crystal	system	theory	remark	core-level I 3d5/2 binding-energy shift (relative to I bonded to H in gaseous HI, after adding the adsorbate-free surface's work function) [eV]	initial-state part of the I 3d5/2 shift (relative to I bonded to H in gaseous HI, after adding the adsorbate-free surface's work function) [eV]	final-state (screening) part of the I 3d5/2 shift (relative to I bonded to H in gaseous HI, after adding the adsorbate-free surface's work function) [eV]
distorted form of the adsorbate-free c-TaN(100) surface	I atom (bonded to 2 Ta of the surface) of reacted HI (split into I (on Ta) and H (on Ta)), 0.65 nm⁻² coverage	r2SCAN ΔSCF on r2SCAN+rVV10 geometries	not checked against measurements; the thin slab distorts; the surface is metastable, as it has a lower form; the slab is probably too thin, so it may be 0.4 eV off; other products may be lower	-4.47	-1.30	-3.17